Calculated properties

Compound; Space group; Case; Method; Remark; Substitutional energy [eV]
Ta3Sn; Pm-3n; Bi substituting for Ta, 1 in 24; optB88-vdW; doubtful: it includes the strain energy of another functional's geometry; 1.99
Ag2HgSSe3Si; Cm; tellurium atom occupying a sulfur lattice site (Te_S), 1 out of 4; DFT (PBEsol); -; 0.73
Ba2PtSi; Amm2; cesium atom occupying a barium lattice site (Cs_Ba) (next to 6 Ba, 3 Pt and 4 Si), 1 out of 16; SevenNet-l3i5 (machine-learned potential); doubtful: it relaxed to a cell whose proportions differ from the given one's by over 8%; 0.96
MgIr2In; Fm-3m; Ca substituting for Mg, 1 in 8; hybrid DFT (HSE06); -; 1.07
KO8P2Sb; R-3; nitrogen atom occupying an oxygen lattice site (N_O) (4-fold site), 1 out of 32; DFT (PBEsol); -; 5.69
AlGa2In3Sb6; P-4m2; cadmium atom occupying a gallium lattice site (Cd_Ga), 1 out of 4; DFT (r2SCAN); -; 0.58
Ag2Se8Sn3; C2/m; aluminum atom occupying a tin lattice site (Al_Sn) (site 2 of 2), 1 out of 6; DFT (r2SCAN); -; -0.76
Sn3Te4; R-3m; Bi substituting for Sn (site 2 of 2), 1 in 12; PET-OMAD-S (machine-learned potential); doubtful: it includes the strain energy of another functional's geometry; -0.02
W2B; I4/mcm; N substituting for B, 1 in 8; DFT (r2SCAN); -; 3.00
Au2In3PtSc3; P31m; nickel atom occupying a gold lattice site (Ni_Au), 1 out of 6; DFT (PBEsol); -; 0.84
Al4As5Ga3P2; R3m; selenium atom occupying an arsenic lattice site (Se_As) (site 1 of 5), 1 out of 15; SevenNet-0 (machine-learned potential); -; -0.33
cubic Hf3N4; I-43d; tellurium atom occupying a hafnium lattice site (Te_Hf), 1 out of 24; hybrid DFT (HSE06); doubtful: it includes the strain energy of another functional's geometry; 8.75
MnS4Se2Ta2; P3m1; zirconium atom occupying a tantalum lattice site (Zr_Ta) (site 1 of 2), 1 out of 8; r2SCAN+rVV10; not the ground state; -0.83
TaTiMo2Al12; Fmmm; Si substituting for Al (next to 8 Al and 4 Mo), 1 in 24; DFT (PBEsol); -; 0.36
In3Al2Sb5; R3m; Ga substituting for Al (site 2 of 2), 1 in 8; hybrid DFT (HSE06); -; 0.11
FeGa3; P42/mnm; beryllium atom occupying a gallium lattice site (Be_Ga) (2-fold site), 1 out of 24; DFT (r2SCAN); doubtful: it includes the strain energy of another functional's geometry; 1.13
AlCu2Zr5; C2/m; gallium atom occupying an aluminum lattice site (Ga_Al), 1 out of 4; r2SCAN+SOC; doubtful: it includes the strain energy of another functional's geometry; -0.12
GeS2; Fdd2; tin atom occupying a germanium lattice site (Sn_Ge) (site 1 of 2), 1 out of 12; DFT (PBEsol); -; 0.04
delta-Al3Ni2; -; bismuth atom occupying a nickel lattice site (Bi_Ni), 1 out of 12; mBEEF; doubtful: it includes the strain energy of another functional's geometry; 4.53
RbSnBi; P63mc; Pb substituting for Sn, 1 in 8; mBEEF; doubtful: it includes the strain energy of another functional's geometry; -0.07
Al2LaPd4Zn; R-3m; gallium atom occupying a zinc lattice site (Ga_Zn), 1 out of 4; MACE-MPA-0 (machine-learned potential); -; -0.10
Bi4Sb2S2Te7; P1; Ge substituting for Bi (site 3 of 4), 1 in 8; MACE-MPA-0+D3(BJ) (machine-learned potential); -; 0.45
B2 CoTi; -; molybdenum atom occupying a titanium lattice site (Mo_Ti), 1 out of 16; PET-OMat-S (machine-learned potential); -; 1.10
Ca5Ga2Mg; Fmmm; strontium atom occupying a calcium lattice site (Sr_Ca) (14-fold site), 1 out of 20; hybrid DFT (HSE06); -; 0.21